DFT (r2SCAN) gives an O atom (bonded to 1 In, 1 Ga and 2 Zn; 3.61 Å from the defect) at interstitial H (charge +1; as a hydroxyl; nearest metals Ga at 2.4 Å, In at 2.6 Å, Ga at 2.8 Å, Ga at 2.9 Å and Zn at 3.0 Å) in glassy InGaZnO4 (remark: not checked against measurements; a learned potential made the glass; includes a lasting rearrangement of the glass; without the cell's charged background, about 0.2 eV higher per unit of positive charge; with the core hole its sign may differ) an initial-state O 1s core-level shift (CLS) from the mean O binding energy in the defect-free film of -0.12 eV and an O 1s binding energy shift without final-state effects, relative to the same atom in the absence of the defect of 0.04 eV.